| Crystal | Space group | Method | Largest static d for like polarisations [pm/V] | Powder-averaged static d [pm/V] |
|---|---|---|---|---|
| Si₂As₂O₇ | C2 | r²SCAN, static, by perturbation theory | 2.31 | 1.30 |
| V₃BiO₉ | C222₁ | r²SCAN, static, by perturbation theory | 1.22 | 0.89 |
| Cd₄MgS₅ | I-4 | r²SCAN, static, by perturbation theory | 12.05 | 8.82 |